Relaxed structures from a DFT study of P on Ge's site at the 90° Shockley partial in Ge (Fd-3m)

They can include metastable forms and reference structures, such as a clean host or a free molecule. Learned potentials proposed many of the starting structures, and made any amorphous part.

The defect in the dipole's cell (Ge575P, charge +1), relaxed in r2SCAN:
576
Lattice="19.6666 -19.7399 -0.006 21.9507 19.7399 -0.0039 0 0 16.0607" pbc="T T T"
Ge 17.186 -13.556 0.049
Ge 24.109 -13.551 0.039
Ge 19.498 -12.735 0.038
Ge 26.378 -12.679 0.027
Ge 12.456 -10.279 0.036
Ge 19.462 -10.273 -0.007
Ge 14.795 -9.446 -0.001
Ge 32.078 6.055 0.046
Ge 27.414 9.458 -0.003
Ge 29.753 10.292 0.033
Ge 15.844 12.694 0.032
Ge 22.712 12.746 0.039
Ge 18.108 13.567 0.042
Ge 25.023 13.568 0.049
Ge 21.939 -16.851 0.101
Ge 17.293 -16.016 0.094
Ge 7.799 -6.943 0.056
Ge 10.131 -6.039 0.051
Ge 10.118 -3.516 0.072
Ge 33.131 -3.029 0.099
Ge 5.273 -2.868 0.116
Ge 36.937 2.882 0.109
Ge 9.039 3.03 0.115
Ge 32.089 3.532 0.067
Ge 4.543 3.734 0.101
Ge 34.41 6.957 0.051
Ge 18.002 16.019 0.099
Ge 24.917 16.03 0.095
Ge 20.27 16.869 0.104
Ge 39.628 -0.41 0.197
Ge 2.585 0.427 0.204
Ge 4.939 -0.407 0.269
Ge 37.275 0.424 0.266
Ge 32.704 -0.635 0.527
Ge 9.485 0.652 0.549
Ge 30.346 -0.65 1.467
Ge 11.861 0.668 1.491
Ge 29.916 -3.044 1.827
Ge 16.446 -0.412 1.762
Ge 23.395 -0.402 1.822
Ge 18.806 0.416 1.824
Ge 25.754 0.43 1.762
Ge 29.774 -10.224 1.936
Ge 32.094 -7.069 1.94
Ge 25.218 -6.992 1.938
Ge 20.663 -6.161 1.941
Ge 27.519 -6.194 1.922
Ge 27.59 -3.761 1.852
Ge 20.774 -3.699 1.898
Ge 13.729 -3.627 1.898
Ge 16.133 -2.861 1.89
Ge 23.106 -2.853 1.887
Ge 19.098 2.868 1.886
Ge 26.072 2.878 1.888
Ge 12.306 3.05 1.862
Ge 28.475 3.641 1.894
Ge 21.431 3.711 1.897
Ge 14.619 3.757 1.875
Ge 14.678 6.197 1.917
Ge 21.543 6.173 1.94
Ge 16.979 6.997 1.94
Ge 10.12 7.1 1.934
Ge 12.425 10.248 1.926
Ge 22.956 -12.731 2.04
Ge 15.97 -10.27 2.011
Ge 22.916 -10.276 1.992
Ge 18.3 -9.453 1.996
Ge 11.289 -9.42 2.044
Ge 25.207 -9.435 1.98
Ge 18.333 -6.987 1.952
Ge 11.303 -6.909 2.046
Ge 34.371 -6.252 2.042
Ge 13.663 -6.112 1.959
Ge 28.546 6.126 1.957
Ge 7.849 6.258 2.046
Ge 30.905 6.923 2.042
Ge 23.872 6.999 1.951
Ge 17.002 9.442 1.983
Ge 30.92 9.434 2.042
Ge 23.907 9.464 1.996
Ge 19.292 10.285 1.995
Ge 26.237 10.281 2.01
Ge 19.255 12.74 2.044
Ge 18.482 -16.845 2.11
Ge 20.773 -16.016 2.1
Ge 13.67 -13.585 2.068
Ge 20.663 -13.56 2.051
Ge 15.996 -12.744 2.051
Ge 6.587 -6.144 2.07
Ge 34.276 -3.826 2.108
Ge 6.505 -3.669 2.11
Ge 36.502 -2.881 2.095
Ge 8.825 -2.767 2.12
Ge 33.383 2.771 2.108
Ge 5.687 2.898 2.119
Ge 35.702 3.678 2.101
Ge 7.909 3.826 2.11
Ge 26.212 12.754 2.051
Ge 21.547 13.572 2.053
Ge 21.434 16.029 2.103
Ge 23.726 16.859 2.111
Ge 1.471 -0.416 2.205
Ge 40.741 0.431 2.198
Ge 36.159 -0.431 2.293
Ge 6.049 0.446 2.301
Ge 8.429 -0.324 2.486
Ge 33.776 0.322 2.473
Ge 12.928 -0.31 3.574
Ge 29.277 0.308 3.574
Ge 26.877 -0.414 3.739
Ge 15.326 0.428 3.745
Ge 19.926 -0.417 3.838
Ge 22.278 0.431 3.838
Ge 28.626 -9.448 3.946
Ge 28.627 -7.03 3.931
Ge 30.941 -6.331 3.936
Ge 24.114 -6.145 3.942
Ge 30.966 -3.934 3.884
Ge 17.282 -3.696 3.905
Ge 24.233 -3.688 3.887
Ge 19.643 -2.871 3.902
Ge 26.559 -2.86 3.865
Ge 12.559 -2.76 3.898
Ge 29.655 2.765 3.884
Ge 15.669 2.874 3.874
Ge 22.564 2.885 3.901
Ge 17.988 3.697 3.898
Ge 24.924 3.71 3.903
Ge 11.257 3.934 3.894
Ge 18.092 6.156 3.942
Ge 11.261 6.336 3.93
Ge 13.573 7.045 3.924
Ge 13.575 9.468 3.943
Ge 26.371 -12.691 4.043
Ge 19.463 -10.273 4.008
Ge 26.336 -10.257 3.993
Ge 14.795 -9.447 4.014
Ge 21.775 -9.445 3.995
Ge 14.824 -6.962 3.971
Ge 21.803 -6.985 3.952
Ge 17.178 -6.162 3.954
Ge 25.029 6.176 3.953
Ge 20.402 6.996 3.953
Ge 27.383 6.973 3.969
Ge 20.435 9.456 3.998
Ge 27.414 9.458 4.013
Ge 15.87 10.264 3.994
Ge 22.745 10.284 4.009
Ge 29.753 10.292 4.048
Ge 21.936 -16.854 4.116
Ge 17.291 -16.017 4.108
Ge 17.186 -13.556 4.064
Ge 24.104 -13.558 4.054
Ge 19.498 -12.735 4.052
Ge 12.455 -10.28 4.05
Ge 7.799 -6.943 4.072
Ge 10.131 -6.039 4.066
Ge 10.118 -3.516 4.088
Ge 33.172 -3.012 4.132
Ge 5.273 -2.868 4.131
Ge 36.934 2.88 4.123
Ge 9.039 3.031 4.13
Ge 32.093 3.524 4.079
Ge 4.539 3.729 4.116
Ge 32.079 6.049 4.06
Ge 34.41 6.955 4.066
Ge 15.843 12.696 4.053
Ge 22.711 12.746 4.054
Ge 18.106 13.57 4.056
Ge 25.023 13.568 4.064
Ge 17.985 16.022 4.106
Ge 24.916 16.029 4.11
Ge 20.259 16.867 4.113
Ge 39.623 -0.411 4.209
Ge 2.583 0.425 4.219
Ge 4.938 -0.407 4.284
Ge 37.268 0.42 4.279
Ge 32.722 -0.635 4.561
Ge 9.485 0.652 4.564
Ge 30.349 -0.657 5.509
Ge 11.861 0.669 5.506
Ge 16.446 -0.41 5.778
Ge 23.401 -0.403 5.836
Ge 18.808 0.416 5.84
Ge 25.761 0.425 5.776
Ge 27.525 -6.186 5.932
Ge 20.784 -3.699 5.909
Ge 27.588 -3.748 5.889
Ge 13.73 -3.627 5.914
Ge 29.896 -3.036 5.863
Ge 16.134 -2.86 5.907
Ge 23.12 -2.855 5.895
Ge 19.099 2.868 5.902
Ge 26.076 2.873 5.901
Ge 12.306 3.051 5.877
Ge 28.481 3.631 5.905
Ge 21.431 3.71 5.913
Ge 14.618 3.761 5.888
Ge 14.676 6.201 5.929
Ge 15.972 -10.269 6.026
Ge 22.915 -10.276 6.008
Ge 29.774 -10.227 5.951
Ge 18.302 -9.452 6.01
Ge 25.206 -9.435 5.995
Ge 32.091 -7.093 5.952
Ge 18.335 -6.986 5.966
Ge 25.226 -6.99 5.953
Ge 20.665 -6.16 5.955
Ge 13.663 -6.112 5.974
Ge 28.548 6.119 5.968
Ge 21.542 6.172 5.956
Ge 16.978 6.998 5.955
Ge 23.873 6.998 5.967
Ge 10.119 7.099 5.95
Ge 17 9.443 5.998
Ge 23.907 9.464 6.012
Ge 12.43 10.234 5.955
Ge 19.29 10.287 6.009
Ge 26.237 10.279 6.026
Ge 18.48 -16.847 6.125
Ge 20.771 -16.017 6.115
Ge 13.672 -13.582 6.083
Ge 20.662 -13.561 6.067
Ge 15.998 -12.742 6.066
Ge 22.955 -12.731 6.055
Ge 11.289 -9.421 6.059
Ge 11.303 -6.91 6.061
Ge 34.36 -6.248 6.056
Ge 6.586 -6.144 6.085
Ge 34.302 -3.818 6.123
Ge 6.503 -3.669 6.125
Ge 36.52 -2.883 6.127
Ge 8.823 -2.767 6.135
Ge 33.386 2.781 6.128
Ge 5.686 2.896 6.135
Ge 35.705 3.682 6.116
Ge 7.908 3.824 6.126
Ge 7.848 6.255 6.062
Ge 30.906 6.92 6.055
Ge 30.92 9.431 6.056
Ge 19.253 12.742 6.058
Ge 26.212 12.753 6.066
Ge 21.545 13.573 6.068
Ge 21.428 16.029 6.114
Ge 23.721 16.858 6.124
Ge 1.468 -0.417 6.219
Ge 40.737 0.43 6.211
Ge 36.161 -0.432 6.312
Ge 6.048 0.445 6.316
Ge 8.428 -0.324 6.501
Ge 33.783 0.34 6.494
Ge 12.927 -0.309 7.589
Ge 29.279 0.322 7.592
Ge 26.881 -0.414 7.758
Ge 15.325 0.431 7.76
Ge 28.629 -7.029 7.941
Ge 30.942 -6.323 7.941
Ge 30.953 -3.923 7.905
Ge 17.289 -3.696 7.919
Ge 24.222 -3.687 7.912
Ge 19.653 -2.872 7.916
Ge 26.538 -2.858 7.888
Ge 12.558 -2.759 7.912
Ge 19.93 -0.417 7.853
Ge 22.283 0.429 7.852
Ge 29.653 2.771 7.908
Ge 15.667 2.879 7.889
Ge 22.567 2.883 7.916
Ge 17.987 3.698 7.913
Ge 24.927 3.707 7.917
Ge 11.257 3.932 7.91
Ge 11.261 6.334 7.946
Ge 13.576 7.036 7.945
Ge 19.463 -10.273 8.023
Ge 26.337 -10.257 8.007
Ge 14.796 -9.446 8.029
Ge 21.774 -9.445 8.01
Ge 28.626 -9.446 7.959
Ge 14.826 -6.961 7.986
Ge 21.804 -6.985 7.968
Ge 17.18 -6.162 7.969
Ge 24.115 -6.146 7.955
Ge 18.091 6.157 7.957
Ge 25.03 6.173 7.968
Ge 20.401 6.997 7.968
Ge 27.386 6.965 7.984
Ge 13.58 9.454 7.964
Ge 20.432 9.457 8.012
Ge 27.415 9.453 8.028
Ge 15.869 10.264 8.01
Ge 22.744 10.285 8.024
Ge 21.935 -16.855 8.131
Ge 17.291 -16.017 8.124
Ge 17.186 -13.556 8.08
Ge 24.103 -13.559 8.069
Ge 19.498 -12.735 8.068
Ge 26.37 -12.691 8.057
Ge 12.456 -10.279 8.066
Ge 7.798 -6.945 8.087
Ge 10.13 -6.04 8.081
Ge 10.118 -3.516 8.102
Ge 33.168 -3.015 8.137
Ge 5.269 -2.868 8.146
Ge 36.935 2.881 8.138
Ge 9.038 3.029 8.145
Ge 32.091 3.53 8.096
Ge 4.538 3.728 8.131
Ge 32.079 6.053 8.077
Ge 34.411 6.957 8.081
Ge 29.753 10.29 8.063
Ge 15.84 12.697 8.062
Ge 22.71 12.747 8.069
Ge 18.105 13.57 8.072
Ge 25.022 13.568 8.079
Ge 18.003 16.022 8.129
Ge 24.911 16.029 8.125
Ge 20.271 16.868 8.135
Ge 39.626 -0.412 8.226
Ge 2.581 0.424 8.234
Ge 4.937 -0.408 8.3
Ge 37.272 0.422 8.293
Ge 32.724 -0.638 8.571
Ge 9.485 0.651 8.579
Ge 30.352 -0.658 9.522
Ge 11.861 0.669 9.522
Ge 16.446 -0.41 9.791
Ge 25.763 0.424 9.792
Ge 27.525 -6.185 9.942
Ge 20.784 -3.698 9.931
Ge 27.588 -3.747 9.903
Ge 13.73 -3.627 9.927
Ge 29.897 -3.035 9.894
Ge 16.134 -2.86 9.919
Ge 23.12 -2.855 9.921
Ge 23.402 -0.403 9.854
Ge 18.807 0.416 9.853
Ge 19.099 2.868 9.916
Ge 26.077 2.873 9.92
Ge 12.306 3.05 9.893
Ge 28.482 3.629 9.928
Ge 21.432 3.711 9.926
Ge 14.617 3.761 9.908
Ge 15.972 -10.269 10.041
Ge 22.915 -10.276 10.023
Ge 29.774 -10.227 9.963
Ge 18.302 -9.451 10.026
Ge 25.206 -9.434 10.009
Ge 32.091 -7.093 9.954
Ge 18.335 -6.986 9.982
Ge 25.226 -6.99 9.967
Ge 20.666 -6.16 9.97
Ge 13.663 -6.112 9.989
Ge 28.548 6.118 9.99
Ge 14.675 6.202 9.952
Ge 21.542 6.173 9.97
Ge 16.978 6.997 9.971
Ge 23.873 6.998 9.98
Ge 10.119 7.099 9.965
Ge 17 9.442 10.013
Ge 23.907 9.464 10.025
Ge 12.43 10.234 9.969
Ge 19.29 10.286 10.026
Ge 26.237 10.28 10.039
Ge 18.481 -16.846 10.14
Ge 20.772 -16.017 10.131
Ge 13.672 -13.582 10.098
Ge 20.662 -13.56 10.082
Ge 15.998 -12.742 10.081
Ge 22.955 -12.731 10.07
Ge 11.289 -9.42 10.074
Ge 11.303 -6.91 10.076
Ge 34.36 -6.247 10.067
Ge 6.586 -6.144 10.1
Ge 34.302 -3.817 10.125
Ge 6.503 -3.669 10.139
Ge 36.521 -2.882 10.141
Ge 8.823 -2.767 10.15
Ge 33.385 2.784 10.143
Ge 5.686 2.896 10.15
Ge 35.705 3.683 10.132
Ge 7.908 3.824 10.141
Ge 7.848 6.255 10.076
Ge 30.906 6.921 10.072
Ge 30.92 9.432 10.072
Ge 19.253 12.742 10.073
Ge 26.212 12.754 10.08
Ge 21.545 13.572 10.084
Ge 21.428 16.028 10.138
Ge 23.721 16.858 10.144
Ge 1.469 -0.417 10.236
Ge 40.739 0.43 10.228
Ge 36.163 -0.431 10.325
Ge 6.047 0.445 10.331
Ge 8.428 -0.324 10.516
Ge 33.785 0.342 10.501
Ge 12.928 -0.31 11.604
Ge 29.286 0.301 11.614
Ge 26.883 -0.414 11.777
Ge 15.326 0.428 11.774
Ge 30.942 -6.329 11.946
Ge 30.965 -3.932 11.928
Ge 17.282 -3.696 11.934
Ge 24.233 -3.688 11.936
Ge 19.643 -2.871 11.93
Ge 26.559 -2.858 11.91
Ge 12.559 -2.76 11.927
Ge 19.926 -0.417 11.867
Ge 22.278 0.431 11.865
Ge 29.656 2.76 11.931
Ge 15.669 2.874 11.904
Ge 22.564 2.885 11.93
Ge 17.988 3.697 11.928
Ge 24.924 3.71 11.931
Ge 11.257 3.934 11.926
Ge 19.463 -10.273 12.039
Ge 26.336 -10.257 12.021
Ge 14.795 -9.446 12.044
Ge 21.775 -9.445 12.026
Ge 28.626 -9.447 11.972
Ge 14.824 -6.961 12.001
Ge 21.804 -6.985 11.983
Ge 28.627 -7.029 11.951
Ge 17.178 -6.162 11.983
Ge 24.115 -6.146 11.969
Ge 18.092 6.156 11.972
Ge 25.029 6.176 11.983
Ge 11.261 6.336 11.961
Ge 13.572 7.047 11.966
Ge 20.402 6.996 11.983
Ge 27.383 6.973 11.998
Ge 13.574 9.47 11.987
Ge 20.435 9.456 12.027
Ge 27.414 9.458 12.042
Ge 15.87 10.262 12.026
Ge 22.745 10.284 12.039
Ge 21.936 -16.854 12.147
Ge 17.292 -16.016 12.14
Ge 17.186 -13.555 12.095
Ge 24.104 -13.558 12.084
Ge 19.498 -12.734 12.083
Ge 26.371 -12.69 12.072
Ge 12.456 -10.279 12.081
Ge 7.799 -6.943 12.102
Ge 10.131 -6.039 12.096
Ge 10.118 -3.516 12.117
Ge 33.174 -3.011 12.142
Ge 32.091 3.528 12.113
Ge 4.539 3.729 12.146
Ge 32.079 6.052 12.093
Ge 34.411 6.956 12.096
Ge 29.753 10.292 12.078
Ge 15.843 12.694 12.07
Ge 22.711 12.746 12.084
Ge 18.105 13.57 12.088
Ge 25.023 13.568 12.094
Ge 24.916 16.029 12.141
Ge 5.273 -2.868 12.162
Ge 39.626 -0.411 12.243
Ge 2.583 0.425 12.249
Ge 36.935 2.882 12.154
Ge 9.039 3.031 12.161
Ge 17.985 16.022 12.152
Ge 20.259 16.866 12.156
Ge 4.938 -0.407 12.315
Ge 37.273 0.423 12.308
Ge 32.738 -0.634 12.584
Ge 9.485 0.652 12.594
Ge 11.861 0.668 13.536
Ge 30.374 -0.65 13.564
Ge 16.446 -0.412 13.807
Ge 25.754 0.429 13.803
Ge 27.586 -3.759 13.944
Ge 20.774 -3.699 13.942
Ge 13.729 -3.627 13.943
Ge 29.907 -3.045 13.924
Ge 16.133 -2.861 13.935
Ge 23.107 -2.854 13.929
Ge 23.395 -0.402 13.867
Ge 18.806 0.416 13.869
Ge 19.098 2.868 13.932
Ge 26.074 2.877 13.933
Ge 12.306 3.049 13.907
Ge 28.477 3.642 13.936
Ge 21.431 3.711 13.942
Ge 14.619 3.757 13.92
Ge 22.916 -10.276 14.039
Ge 29.773 -10.224 13.978
Ge 18.301 -9.452 14.041
Ge 25.207 -9.435 14.024
Ge 32.091 -7.063 13.97
Ge 18.333 -6.987 13.997
Ge 25.219 -6.992 13.983
Ge 20.663 -6.16 13.985
Ge 27.52 -6.193 13.953
Ge 13.663 -6.112 14.004
Ge 28.546 6.127 14.001
Ge 14.678 6.197 13.962
Ge 21.543 6.173 13.985
Ge 16.979 6.997 13.986
Ge 23.872 6.999 13.996
Ge 10.12 7.101 13.982
Ge 17.002 9.442 14.027
Ge 23.907 9.464 14.041
Ge 12.423 10.252 13.999
Ge 19.292 10.285 14.04
Ge 20.773 -16.016 14.146
Ge 13.671 -13.582 14.114
Ge 20.663 -13.56 14.097
Ge 15.997 -12.742 14.097
Ge 22.956 -12.731 14.086
Ge 15.971 -10.269 14.056
Ge 11.289 -9.42 14.089
Ge 11.303 -6.909 14.091
Ge 34.371 -6.257 14.081
Ge 6.587 -6.144 14.115
Ge 34.278 -3.832 14.138
Ge 35.706 3.683 14.148
Ge 7.849 6.258 14.092
Ge 30.905 6.923 14.086
Ge 30.92 9.434 14.087
Ge 26.237 10.281 14.055
Ge 19.255 12.74 14.087
Ge 26.212 12.754 14.096
Ge 21.547 13.572 14.099
Ge 21.434 16.029 14.149
Ge 18.482 -16.845 14.156
Ge 6.505 -3.669 14.155
Ge 36.501 -2.882 14.173
Ge 8.825 -2.767 14.165
Ge 40.74 0.431 14.243
Ge 33.385 2.785 14.161
Ge 5.687 2.898 14.165
Ge 7.909 3.826 14.157
Ge 23.726 16.859 14.157
Ge 1.471 -0.416 14.251
Ge 36.167 -0.428 14.344
Ge 6.049 0.446 14.346
Ge 8.429 -0.324 14.531
Ge 33.791 0.342 14.519
Ge 12.927 -0.31 15.619
Ge 29.263 0.337 15.615
Ge 26.869 -0.409 15.787
Ge 15.326 0.428 15.79
P 30.949 -3.913 15.941
Ge 17.282 -3.696 15.95
Ge 24.208 -3.688 15.942
Ge 19.643 -2.871 15.946
Ge 26.523 -2.853 15.921
Ge 12.559 -2.76 15.942
Ge 19.925 -0.417 15.883
Ge 22.277 0.432 15.882
Ge 29.648 2.784 15.938
Ge 15.669 2.874 15.919
Ge 22.564 2.885 15.946
Ge 17.987 3.698 15.943
Ge 24.923 3.711 15.947
Ge 11.257 3.932 15.94
Ge 26.347 -10.24 16.037
Ge 21.773 -9.446 16.041
Ge 28.645 -9.43 15.99
Ge 14.824 -6.962 16.016
Ge 21.801 -6.986 15.998
Ge 28.623 -7.001 15.972
Ge 30.946 -6.28 15.976
Ge 17.178 -6.162 15.999
Ge 24.11 -6.146 15.986
Ge 18.092 6.156 15.988
Ge 25.029 6.177 15.998
Ge 11.261 6.334 15.976
Ge 13.575 7.036 15.974
Ge 20.402 6.996 15.998
Ge 27.383 6.974 16.014
Ge 13.581 9.456 15.994
Ge 20.435 9.456 16.042
Ge 15.872 10.261 16.041
Ge 22.745 10.285 16.054
